Calculated properties

When an O atom (in CHO2; bonded to C, and to Hf of the surface) of reacted HCOOH (split into CHO2 (on Hf) and H (on O)) on hydroxylated (-111) facet of m-HfO₂ bearing 2.3 terminal and 2.3 bridging OH groups plus 2.3 adsorbed H₂O per nm² (coverage 0.76 per nm²) is calculated with PBEsol ΔSCF on r2SCAN+rVV10 geometries (remark: its lab check passed, but had no case like this; other products may be lower), the O 1s XPS binding energy referred to the vacuum level of the surface before adsorption and calibrated to a single measured peak is 537.00 eV and the O 1s CLS relative to the substrate component is 2.11 eV. When GaMe3 adsorbed on α-cristobalite SiO2(101) with 4.9 single silanols per nm² (coverage 0.61 per nm², intact) is calculated with CCSD(T)-corrected RPA+rSE//r2SCAN+rVV10 (remark: not checked against measurements), the energy of adsorption, negative when adsorption is favorable is -0.72 eV. We ran rev-vdW-DF2//r2SCAN+rVV10 on the etch step (*Si)3SiH + H2O(g) → (*Si)3Si(OH) + H2(g) (H2O replacing H) on (111) surface of silicon with one H atop every top-layer Si atom (1.15 nm² cell) (remark: not checked against measurements) and found that its reactant adsorption energy before reaction (negative means binding) is -0.10 eV, its E_rxn, isolated reactants to isolated products is -0.59 eV, its reaction energy before product desorption, relative to the separated reactants is -0.63 eV and its energy of the desorbed gaseous product relative to its adsorbed state is 0.05 eV. When gas-phase negative ion formation via e⁻ + AlBr₂I → AlBrI + Br⁻ is calculated with ωB97M-V//ωB97X-D3(BJ) (remark: not checked against measurements), the thermodynamic threshold energy at 0 K is 0.90 eV. When a Zn atom (with a share of the trapped electrons; neighbours O at 1.98, 2.04 and 2.04 Å; nearest metal Zn at 2.49 Å; 1.51 Å from the defect) at an O vacancy (charge 0; the missing O was bonded to 4 Zn; nearest metals Zn at 1.5 Å, Zn at 1.5 Å, Zn at 1.8 Å, Ga at 2.9 Å and Zn at 3.0 Å) in amorphous GaZnO_x (Ga/Zn = 1/2) is calculated with LAK ΔSCF on r2SCAN geometries (remark: not checked against measurements; a learned potential made the glass), the E_B(Zn 2p) − ⟨E_B(Zn 2p, defect-free film)⟩ is -0.27 eV. When a surface Ti atom (bonded to 7 Si, and to F of the adsorbate; 0.1 Å above the adsorbate-free surface's top heavy atom; one of 3 alike) beside reacted WF6 (split into F4W (on Si and Ti), F (on Si and Ti) and F (on Ti)) on clean C54-TiSi₂(001) slab (coverage 0.64 per nm²) is calculated with PBEsol ΔSCF on r2SCAN+rVV10 geometries (remark: its lab check passed, but had no case like this; the thin slab distorts; the surface is metastable, as it has a lower form; its calibration, in a metal, may not carry over; other products may be lower), the Ti 2p3/2 binding energy (referenced to the Fermi level, calibrated to one measured line) is 454.28 eV. When the first transition state in the aqueous cleavage of the In-O bond of In(OH)2(H2O)-OZn(OH)(H2O)2 (a cluster model of an oxide of In, Ga, Zn or Sn, such as IGZO or ITO) by HF2⁻ (3 further explicit waters, etchant at 1 mol/L, a path on which the metal first binds the new group; at this point: In-F forms) is calculated with B3LYP-D4/C-PCM, the internuclear distance of the scissile In–O bond to the leaving group is 2.120 angstrom, the magnitude of the imaginary frequency ν‡ is 56 cm^-1, the r(In–F, forming) is 3.108 angstrom and the angle θ between the incipient bond and the bond to the leaving group (LG) is 157 deg. When gaseous PH(tBu) (name: (tert-butyl)hydridophosphorus) is calculated with ωB97M-V//ωB97X-D3(BJ), the P 3p character of the orbital vacated on vertical ionization is 93 % and the r_rms (ionized orbital, vertical ionization) is 1.6 angstrom. We ran DFT (PBEsol) on polar orthorhombic (Pca21) HfO₂ with Sc on 6.25% of the cation sites and compensating vacancies on 1.56% of the O sites ((001) film at +3% biaxial strain, one quasi-random Hf30Sc2O63 cell, single domain, axis 1 the long one and 3 along the polarization as counted from fluorite) (remark: not checked against measurements) and found that its piezoelectric constant e33 is -2.33 C/m2, its piezoelectric constant e31 is -3.85 C/m2, its piezoelectric constant e32 is -2.10 C/m2, its piezoelectric constant e15 is -0.78 C/m2 and its piezoelectric constant e24 is 0.27 C/m2. We ran r2SCAN + T-matrix and Boltzmann transport on Be at the Zn position in wurtzite zinc(II) oxide (space group P6₃mc) (neutral, 1e20 defects/cm³) (remark: this method missed its lab check) and found that its defect contribution to the mean phonon scattering rate at 1.5 THz is 2.1 ns⁻¹, its defect contribution to the mean phonon scattering rate at 2 THz is 5.2 ns⁻¹, its defect contribution to the mean phonon scattering rate at 3 THz is 29 ns⁻¹ and its defect contribution to the mean phonon scattering rate at 4 THz is 44 ns⁻¹. We ran rev-vdW-DF2 on CCNC adsorbed on Al/Co-terminated CoAl(110) and found that its q_ads (Bader) is -1.61 e, its ΔΦ_ads at an area of 0.91 nm² per adsorbate is 0.34 eV and its highest adsorbate normal-mode frequency (harmonic approximation) is 1765 cm^-1. When interfacial Sn at coincident Cu(111)/Ti(0001) (one solute atom per 0.66 nm², matched at 4:3 surface cells, rotated by 30°, Ti strained by -0.6% and -0.6%) is calculated with r2SCAN meta-GGA (remark: this method missed its lab check; an idealized interface, with no sites tried inside the Ti; the conductor would break within itself first), the effect of solute on work of separation, per solute atom, Rice-Wang (positive = cohesion-enhancing, negative = embrittling), Ti-side fracture surface carrying the solute is -1.23 eV and the change in work of separation per area for cleavage that leaves the solute on titanium is -0.30 J/m2.